Computed values

amorphous form of InGaZnO$_4$, O atom (bonded to 1 In, 1 Ga and 1 Zn; 3.48 Å from the defect) at interstitial H (charge -1; as H on metal; nearest metals In at 1.9 Å, Ga at 2.0 Å, Zn at 2.6 Å, Ga at 3.1 Å and Zn at 3.4 Å) | r2SCAN (remark: not checked against measurements; a learned potential made the glass; usually not the lowest form at this charge; without the cell's charged background, about 0.2 eV higher per unit of positive charge; with the core hole its sign may differ) | ΔE$_B$(O 1s, initial state) with respect to the pristine-film O average: -0.34 eV | initial-state contribution to the O 1s binding energy shift, referenced to the same atom with no defect present: -0.15 eV
a-InZnO (In:Zn = 1:1), O atom (bonded to 1 In and 3 Zn; 3.22 Å from the defect) at interstitial H (charge -1; as H on metal; nearest metals Zn at 1.7 Å, Zn at 1.8 Å, In at 2.8 Å, Zn at 2.9 Å and Zn at 3.1 Å) | r2SCAN (remark: not checked against measurements; a learned potential made the glass; usually not the lowest form at this charge; without the cell's charged background, about 0.2 eV higher per unit of positive charge; with the core hole its sign may differ) | ΔE$_B$(O 1s, initial state) with respect to the pristine-film O average: 0.04 eV | initial-state contribution to the O 1s binding energy shift, referenced to the same atom with no defect present: -0.15 eV